| compound | space group | case | functional | result |
|---|---|---|---|---|
| IrMgSi | Pnma, no. 62 | - | DFT-r2SCAN | states at the Fermi level 0.35 per eV per atom |
| ReAmRa2O6 | Fm-3m, no. 225 | - | DFT-r2SCAN | electrons per atom (filled shells, Am 6d) 1.4; band centre from the Fermi level (filled shells, Am 6d) -4.94 eV; electrons per atom (filled shells, Am 5f) 6.3; band centre from the Fermi level (filled shells, Am 5f) -1.14 eV; electrons per atom (filled shells, Re 5d) 4.3; band centre from the Fermi level (filled shells, Re 5d) -4.84 eV |
| Ga2Ni9Fe | P4/mmm, no. 123 | - | DFT-r2SCAN | absorption of a small sphere in water (400 to 700 nm) 15 μm²/μm³; absorption of a small sphere in water (700 to 1350 nm) 3.1 μm²/μm³ |
| FeTiWO6 | P42nm | - | r²SCAN+U | energy above hull 33 meV/atom; density 6.46 g/cm³ |
| Zr-umbite (K2ZrSi3O9·H2O) | - | - | r²SCAN+SOC | r2SCAN gap with the coupling 5.73 eV |
| BiRhLa | P-62m, no. 189 | - | DFT-r2SCAN | plasma frequency 1.63 eV; rms Fermi velocity 2.34 ×10⁵ m/s; resistivity times mean free path 46.6 ×10⁻¹⁶ Ω m²; lowest plasma frequency 1.46 eV; highest plasma frequency 1.93 eV; resistivity times mean free path along best axis 29.8 ×10⁻¹⁶ Ω m² |
| K2AtCl | R-3m, no. 166 | - | r²SCAN shifted to the HSE06 gap+SOC | onset of direct absorption at 1 per μm 3.29 eV; theoretical onset above band gap 0.16 eV; onset of direct absorption at 10 per μm 5.03 eV; direct absorption at 589 nm 0.00 per μm; efficiency of an ideal solar cell 0.5 μm thick by direct absorption 2.2 % |
| PdY3Te2 | C2/m, no. 12 | - | r²SCAN+rVV10 | energy of formation -1.31 eV/atom |
| AgLa | Cmcm, no. 63 | - | DFT-r2SCAN | plasma frequency 3.33 eV; rms Fermi velocity 3.62 ×10⁵ m/s; resistivity times mean free path 17.5 ×10⁻¹⁶ Ω m²; lowest plasma frequency 3.23 eV; highest plasma frequency 3.47 eV; resistivity times mean free path along best axis 17.0 ×10⁻¹⁶ Ω m² |
| C7H11N3O3 | P-1, no. 2 | - | r²SCAN+rVV10 shifted to the HSE06 gap | onset of direct absorption at 1 per μm 3.79 eV; theoretical onset above band gap 0.15 eV; onset of direct absorption at 10 per μm 3.92 eV; direct absorption at 589 nm 0.00 per μm; efficiency of an ideal solar cell 0.5 μm thick by direct absorption 0.4 % |
| Ni7Sc3B2 | P63/mmc, no. 194 | - | DFT-r2SCAN | volume 11.9 Å³/atom |
| ScVFe4 | F-43m | - | DFT-r2SCAN | electrons per atom (filled shells, Sc 3d) 2.0; band centre from the Fermi level (filled shells, Sc 3d) -2.23 eV; electrons per atom (filled shells, V 3d) 3.8; band centre from the Fermi level (filled shells, V 3d) -2.16 eV; electrons per atom (filled shells, Fe 3d) 6.8; band centre from the Fermi level (filled shells, Fe 3d) -2.66 eV |
| MoVNbO6 | C2/c, no. 15 | - | r²SCAN+U | theoretical band gap 0.21 eV |
| Al2PtRu | P4/mmm, no. 123 | - | DFT-r2SCAN | reflectance (450 nm) 42 %; reflectance (550 nm) 47 %; reflectance (633 nm) 49 %; reflectance (650 nm) 48 % |
| InMg | I41/amd, no. 141 | - | DFT-r2SCAN | unscreened plasma energy of free electrons 8.37 eV; least unscreened plasma energy over polarisations 8.04 eV; lowest plasmon 11.34 eV; plasmonic quality −ε1/ε2 at 633 nm 1.4; sunlight absorbed by an opaque piece 15 %; daylight through a 10 nm film 13 % |
| SnTa3C2 | P63/mmc, no. 194 | - | DFT-r2SCAN | interband ε2 (0.5 eV) 83; interband ε2 (0.75 eV) 50; interband ε2 (1 eV) 57; interband ε2 (1.25 eV) 45; interband ε2 (1.5 eV) 31; interband ε2 (2 eV) 23 |
| Ta2CoO6 | P321, no. 150 | - | r²SCAN+U | gap slope with pressure -9.3 meV/GPa; theoretical gap slope with log volume 2.06 eV; theoretical least direct gap slope with log volume 2.28 eV; log moment slope with log volume 0.03; hydrostatic bulk modulus 223 GPa |
| SnGaRbTe3 | Cmcm, no. 63 | - | r²SCAN+rVV10 | mean Bader basin volume (Rb) 29.6 Å³; mean Bader basin volume (Ga) 18.0 Å³; mean Bader basin volume (Sn) 24.2 Å³; mean Bader basin volume (Te) 45.7 Å³ |
| C8H36N4O16P4 | P-1 | - | r²SCAN+rVV10 shifted to the HSE06 gap | onset of direct absorption at 1 per μm 7.68 eV; theoretical onset above band gap 0.40 eV; onset of direct absorption at 10 per μm 8.42 eV; direct absorption at 589 nm 0.00 per μm; efficiency of an ideal solar cell 0.5 μm thick by direct absorption 0.0 % |
| MgCa3Br6Cl2 | C2/m, no. 12 | - | r²SCAN+rVV10 | mean electron mass 0.53 m_e |
| Bi3O2F5 | Pnma, no. 62 | - | DFT-r2SCAN | volume 14.7 Å³/atom |
| PuAg2F6 | Immm, no. 71 | - | r²SCAN+U | energy above hull 16 meV/atom; density 7.05 g/cm³ |
| ScMgCsTe3 | Cmcm, no. 63 | - | r²SCAN+rVV10 | electrons per atom (filled shells, Cs 5p) 6.0; band centre from the valence band top (filled shells, Cs 5p) -8.51 eV; electrons per atom (filled shells, Sc 3d) 1.6; band centre from the valence band top (filled shells, Sc 3d) -1.91 eV; electrons per atom (filled shells, Te 5s) 1.8; band centre from the valence band top (filled shells, Te 5s) -10.38 eV |
| K3Li(SeO3)2 | P-3m1 | - | DFT-r2SCAN | hole mass (in the ab plane) 19 m_e; hole mass (along c) 12 m_e |
| ZnIrCaGe | R3m, no. 160 | - | DFT-r2SCAN | interband ε2 (3 eV) 5.7; interband ε2 (5 eV) 6.2 |
| C30H22Fe2N4O4 | P-1, no. 2 | 57Fe Mössbauer spectrum | r²SCAN+rVV10 | isomer shift against α-iron (Fe) 0.41 mm/s; quadrupole splitting (Fe) 1.94 mm/s; field gradient Vzz (Fe) 11.6 ×10²¹ V/m²; field gradient's asymmetry (Fe) 0.08 |
| Al7Cu16Er6 | Fm-3m, no. 225 | - | DFT-r2SCAN | reflectance (450 nm) 51 %; reflectance (550 nm) 56 %; reflectance (633 nm) 64 %; reflectance (650 nm) 65 % |
| Sr2B2S5 | P1 | - | r²SCAN+rVV10 shifted to the HSE06 gap | onset of direct absorption at 1 per μm 3.72 eV; theoretical onset above band gap 0.07 eV; onset of direct absorption at 10 per μm 4.12 eV; direct absorption at 589 nm 0.00 per μm; efficiency of an ideal solar cell 0.5 μm thick by direct absorption 0.4 % |
| Al2Ir2FeCrTi2 | P-4m2, no. 115 | - | DFT-r2SCAN | mean Bader charge (Ti) 1.43 e; mean Bader charge (Cr) 0.27 e; mean Bader charge (Fe) -0.55 e; mean Bader charge (Ir) -3.12 e; mean Bader charge (Al) 1.83 e |
| ZnRuCo2N | P4/mmm, no. 123 | - | DFT-r2SCAN | log moment slope with log volume 1.64; hydrostatic bulk modulus 224 GPa |
| Li2ZnSnSe4 | Pc | - | DFT-r2SCAN | bulk over shear modulus 2.14; longitudinal sound speed 3.64 km/s; transverse sound speed 1.95 km/s; mean sound speed 2.18 km/s; Debye temperature 222 K; minimum lattice thermal conductivity 0.49 W/(m K) |
| AgPd4Mn | C2/m, no. 12 | - | DFT-r2SCAN | nearest neighbours (Mn–Pd) 2.73 Å; nearest neighbours (Pd–Ag) 2.75 Å |